According to r2SCAN meta-GGA, boron at the coincidence-lattice interface of iridium (111) with the nitrogen-terminated (0001) face of WC-type TaN (most favourable interstitial site, a single solute atom per 1.02 nm², 16:13 in-plane cell ratio, misoriented by 13.9°, TaN strained 2.7%/2.7%) (remark: not checked against measurements; an idealized interface, with no sites tried inside the TaN) has an E_seg relative to an interstitial site in bulk Ir (negative if bound) of -1.35 eV.